gallium-doped ZrO2 in the polar Pca2_1 phase, Ga on 6.25% of cation sites with compensating V_O on 1.56% of O sites, epitaxially strained to the (111) plane of the polar phase at 0% biaxial strain, in its own lowest-energy orientation, single Zr30Ga2O63 SQS by r2SCAN+rVV10 → volume per cation site 33.70 Å³, mean in-plane stress (positive if tensile) -0.3 GPa
4H-SiC (space group P63mc, #186), B_C–V_C pair, kk configuration on C sites, total magnetic moment 0 μ_B for q = +1 and 1 μ_B for q = 0 by r2SCAN meta-GGA (remark: from an extrapolated curve; such barriers missed their lab check, and real ones can be far lower) → classical capture barrier from the configuration-coordinate curves (electron capture at charge +1) 0.19 eV
adsorbate-free Ru(0001), band of the antisymmetric deformation of CH3 bonded to three Ru (2 modes per cell) at the reacting site after the step AlMe2(OiPr) → AlMe(OiPr)* + Me*, computational cell 1.0 nm² in area by DFT (PBEsol) (remark: such values missed their lab check in r2SCAN+rVV10; the product may have lower forms) → harmonic wavenumber (intensity-weighted mean) 1215 cm-1
non-crystalline In-Zn oxide of metal composition In:Zn = 1:3, Zn atom (with a share of the trapped electrons; neighbours O at 1.98, 2.01 and 2.08 Å; nearest metal In at 2.68 Å; 1.86 Å from the defect) at an O vacancy holding one H (charge -1; as H on metal; the missing O was bonded to 1 In and 3 Zn; nearest metals Zn at 1.9 Å, Zn at 2.0 Å, Zn at 2.1 Å, In at 2.2 Å and Zn at 3.1 Å) by r2SCAN meta-GGA (remark: not checked against measurements; a learned potential made the glass; it may ionize in a larger cell; metals trap two of the electrons, and in HSE06 such forms are almost never as stable as charge +1; without the cell's charged background, about 0.2 eV higher per unit of positive charge; with the core hole its sign may differ) → initial-state Zn 1s binding-energy shift (relative to its element's mean in the defect-free film) 0.58 eV, initial-state Zn 1s binding-energy shift (relative to the same atom without the defect) 0.42 eV
fluorinated (-111) facet of m-HfO2 (θ_F = 18.3 nm⁻²), surface Hf atom (bonded to 3 O, 4 F and H; 2.2 Å below the adsorbate-free surface's top heavy atom) beside intact adsorbed SiHMe3, θ = 0.76 nm⁻² by r2SCAN on r2SCAN+rVV10 geometries (remark: the surface is metastable, as it has a lower form; a bond of the surface opens) → Bader charge of Hf (ground state) 2.68 e, Bader charge of Hf (with the core hole, counting its charge) 2.83 e
the reaction SiH3N(CH3)2* → N(CH3)2* + SiH3* on Si-terminated C54-TiSi2(111) precovered with 8.8 Br per nm², 1.36 nm² cell by r2SCAN+rVV10//rev-vdW-DF2 (remark: the same calculation in rev-vdW-DF2 missed its lab check on clean surfaces' barriers; the surface itself rearranges; an adsorbed state may be short-lived; it may split as it lands; the layer has a lower arrangement that the search missed; the layer rearranges into a higher form than its reference, and a lower one may exist; the search may have missed a lower arrangement of the layer; may include a further rebuilding of the surface; the layer is metastable; only an estimate, as no saddle converged) → activation barrier from the adsorbed reactant 2.13 eV
heavily doped BAs (F-43m) with 1.56% substitution of B by Be ([Be] = 5.7×10²⁰ cm⁻³), periodically repeated neutral dopants, lattice constants fixed at the undoped r2SCAN values, no SOC by HSE06 on r2SCAN geometries (remark: this method missed its lab check) → calculated change in the band gap on doping (between the host-like band edges) -0.068 eV
the reaction Al(acac)I* → Al(acac)* + I* on Al/Cu-terminated η2-CuAl(001) (axes b < c < a), acac: acetylacetonate by RPBE//rev-vdW-DF2 → activation barrier from the adsorbed reactant 0.66 eV
SiO2 (amorphous, dried, strained and exposed Si, free OH: 1.4/nm²), O atom (in CH3O3S; bonded to S; one of 2 alike) of reacted MeSO3H (split into CH3O3S (on Si) and H (on O)), θ = 0.69 nm⁻² by r2SCAN ΔSCF on r2SCAN+rVV10 geometries (remark: not checked against measurements; one small patch, and a learned potential made the glass; the surface is metastable, as it has a lower form; other products may be lower) → core-level O 1s binding-energy shift (relative to O bonded to S in gaseous MeSO3H) -0.13 eV
gaseous Ge(CH2SiMe3)Cl3, name: trichloro(trimethylsilylmethyl)germane by binary-encounter-Bethe (BEB) theory on G0W0 levels//ωB97X-D3(BJ) (remark: not checked against measurements) → electron-impact ionization rate coefficient (Maxwellian electrons, kT = 2 eV) 4.9e-16 m³/s, electron-impact ionization rate coefficient (Maxwellian electrons, kT = 3 eV) 4.9e-15 m³/s, electron-impact ionization rate coefficient (Maxwellian electrons, kT = 5 eV) 3.6e-14 m³/s, electron-impact ionization rate coefficient (Maxwellian electrons, kT = 10 eV) 2e-13 m³/s
non-crystalline In-Ga oxide of metal composition In:Ga = 2:1, O atom (bonded to 2 In and 1 Ga at 1.87 to 2.21 Å), defect-free, melt-quenched sample 4 by r2SCAN meta-GGA (remark: such values missed their lab check; a learned potential made the glass) → quadrupole coupling C_Q of ¹⁷O 2.98 MHz, field-gradient asymmetry η 0.61
monoclinic Ga2O3, Be_Ga–Ge_Ga pair, charge +1, spin 1/2, on the Ga site with 4 O at a mean 1.84 Å and the Ga site with 4 O at a mean 1.84 Å, about C1 symmetry, nucleus: Ga with 6 O at 1.91 to 2.09 Å, 2.09 Å from the atom with the most spin by PBEsol on HSE06 geometries (remark: the isotropic part lacks core polarization) → isotropic ⁶⁹Ga hyperfine coupling a -56.2 MHz, axial ⁶⁹Ga hyperfine coupling b (A∥ = a + 2b) -0.89 MHz
adsorbed RhCl(CO)2 on Rh(211) with preadsorbed B at 10.3 atoms/nm², slab area 1.07 × 10⁻¹⁴ cm² per cell by rev-vdW-DF2 (remark: it may split as it lands) → shortest bond from adsorbate Rh to surface B 2.03 Å, shortest bond from adsorbate Rh to surface Rh 2.71 Å, shortest bond from adsorbate C to surface Rh 1.96 Å, shortest bond from adsorbate Cl to surface Rh 2.56 Å, longest Rh-C bond length within the adsorbate 2.08 Å, longest C-O bond length within the adsorbate 1.18 Å
the reaction Al(CH3)3F* → Al(CH3)2F* + CH3* on Mo(321) by harmonic transition-state theory on optB88-vdW//rev-vdW-DF2 (remark: the same calculation in rev-vdW-DF2 missed its lab check on barriers) → log10 of the backward rate constant in s⁻¹ (300 °C, per site at unit coverages) 2.1
short-circuited IrO2(100)/Hf0.5Zr0.5O2(001)/IrO2(100) capacitor with a polar Pca2_1 film and O-terminated electrodes, 8 cation planes thick, ordered alloy, rutile IrO2 strained to fit the film, abrupt single-domain model, polarization counted from cubic fluorite, with 1/2 O removed and 1/2 F added for each outermost cation at its top interface, at the top electrode by RPBE on r2SCAN+rVV10 geometries (remark: the same calculation in r2SCAN+rVV10 missed its lab check; an electrode reconstructed; includes any change in the interface's bonding) → change in the electron barrier on polarization switching (pointing away from the electrode minus toward it) 0.81 eV
hafnon (HfSiO4), La_Hf center, charge 0, spin 1/2, about C1 symmetry, nucleus: O with 1 Si at 1.64 Å and 2 Hf at 2.12 to 2.27 Å, 2.7 Å from the atom with the most spin by DD-PBE0 on HSE06 geometries (remark: the defect's images may have set the spin's place) → isotropic ¹⁷O hyperfine coupling a -5.39 MHz, axial ¹⁷O hyperfine coupling b (A∥ = a + 2b) -2.13 MHz, quadrupole coupling eQVzz/h of ¹⁷O 3.34 MHz, net spin on the atom (in its Voronoi cell) 0.010 electrons